DFT results

the gas-phase dissociative ionization e⁻ + Ti(SH)3 → Ti(SH)2⁺ + SH + 2 e⁻
functional: B2GP-PLYP-D3(BJ)//ωB97X-D3(BJ)
remark: not checked against measurements
reaction threshold energy from thermochemistry at 0 K: 10.87 eV

TiN (Fm-3m), Ta at the Ti position, Δμ_i ≤ 0 and vacancy E_f ≥ 0 as the only bounds on the rich limits, no limits from other compounds
functional: RPBE on r2SCAN geometries
remark: not checked against measurements
solution energy of Ta under Ti-rich conditions, relative to bulk Ta: 0.49 eV
solution energy of Ta under N-rich conditions, relative to bulk Ta: -1.28 eV

AlMo3 (Pm-3n), F interstitial defect, preferred site, F chemical potential from F2(g)
functional: PBEsol on rescaled r2SCAN geometries
remark: not checked against measurements
energy of solution ΔE_sol (ZPE not included): 1.33 eV
E_sol incl. r2SCAN ZPE: 1.38 eV

α-quartz SiO2(0001) with 9.7 geminal silanols per nm², etch step (*O)SiF3 + HBr(g) → *OH + SiBrF3(g) (HBr breaking the last Si-O back bond; once the site has reacted with 1 HF), 1.44 nm² cell
functional: transition-state theory on r2SCAN+rVV10
remark: this method missed its lab check on barriers
log₁₀ of the barrier-crossing rate (s⁻¹ per free site) from the gas phase at 25 °C and 1 Torr: -21.1
log₁₀ of the barrier-crossing rate (s⁻¹ per free site) from the gas phase at 250 °C and 1 Torr: -11.2
log₁₀ of the barrier-crossing rate (s⁻¹ per free site) from the gas phase at 600 °C and 1 Torr: -5.8
log10 k (k in s⁻¹, reaction from the adsorbed state, 25 °C): -14.7
log10 k (k in s⁻¹, reaction from the adsorbed state, 250 °C): -3.2